Formula  Space group  System  Theory  Solution energy of Br on the C site [eV]  ΔH_sol(Br on C site) at saturation [eV]  Volume change per Br atom substituting for C [Å³]
AlNb4C2  Cmcm  dilute-limit Br incorporation  r²SCAN  3.32  4.78  15.6
V2Ti2C3  C2/m  dilute-limit Br incorporation  r²SCAN  3.44  5.25  14.6
ZrTa3C4  I4/mmm  dilute Br solute  r²SCAN  3.98  5.62  16.6
V2TaC  Cmcm  dilute-limit Br incorporation  r²SCAN  2.66  4.58  12.3